With PET-OMat-S (machine-learned potential), we obtain for B2 CuTi (Pm-3m) (remark: without LO-TO splitting) a top optical phonon of 205 cm-1. With PBEsol+D3(BJ), we obtain for Al2GeS (I-42d) (remark: doubtful: it includes the strain energy of another functional's geometry) an energy of formation of -0.42 eV/atom. Calculations on O6Pb3W (Fm-3m) with r2SCAN meta-GGA yield a calculated band gap of 0.55 eV. Calculations on ordered RuIn0.2Al0.8 (P4/mmm) with MS0 yield a calculated band gap of 0.00 eV. With PBE0, we obtain for BePb5S3Se3 (P3m1) a calculated smallest direct gap of 2.423 eV. Calculations on hexagonal lanthana ((11-20) in-plane biaxial strain of -2%) with PET-OMat-S (machine-learned potential) yield an energy relative to the unstrained cell of 5.831 meV/atom and a mean in-plane stress, positive in tension of -2.870 GPa. Calculations on SiAl2C (R-3m) with HSE06 hybrid DFT (remark: doubtful: it includes the strain energy of another functional's geometry) yield an energy of formation of 0.11 eV/atom. With rVV10, we obtain for C6H21AlN3P (Cc) a density of 1.115 g/cm³, a mean distance to the nearest neighbour of 1.215 Å, a lattice constant a of 12.92 Å, a lattice constant b of 11.18 Å, a lattice constant c of 8.062 Å and a β of the conventional cell of 98.92 °.